Simulation summary

Crystal; Symmetry; Method; Cell volume per atom [Å^3/atom]
CdLi2SiSe4; I-4; PET-MAD-S 1.6 (machine-learned potential); 24.3
CuPt-type GaAs0.5Sb0.5; -; DFT-PBEsol; 26.1
Zn4SnO5; R3m; SevenNet-0 (machine-learned potential); 13.5
ordered Ge0.1Si0.9; I-4; GFN1-xTB (tight binding); 22.2